Calculated properties

formula	symmetry	case	method	result
HfCoNi₂Si₄	Pm	+2% uniaxial strain along [100], other dimensions held	MACE-MPA-0 (machine-learned potential)	energy relative to the unstrained cell 3.023 meV/atom; uniaxial stress, positive in tension 3.542 GPa
MnFePt₆	P4/mmm	-	PET-OMat-S (machine-learned potential)	volume 15.0 Å³ per atom
B1 lithium chloride	-	+1% biaxial strain in the (001) plane	PBE+D4	lowest optical phonon at the zone centre (negative if imaginary) 171.6 cm⁻¹
Co₄GeSi₃	R3	-	MACE-MPA-0 (machine-learned potential)	volume 11.1 Å³ per atom
VOF3	Pnc2	-	PBE+D3(BJ)	computed smallest direct gap 2.180 eV
HfZrTiN₃	I4mm	-	DFT-PBEsol	lattice constant a 3.141 Å; lattice constant c 13.32 Å; density 9.089 g/cm³; mean distance to the nearest neighbour 2.167 Å
Pb₂Hg₃S₅	I-4m2	-1% biaxial strain in the (001) plane	PET-OMat-S (machine-learned potential)	energy relative to the unstrained cell 0.533 meV/atom; mean in-plane stress, positive in tension -0.282 GPa
strontium aluminum niobate	P4/mmm	-0.75% uniaxial strain along [100]	mBJ	hole mass (harmonic mean over directions) 1.436 m_e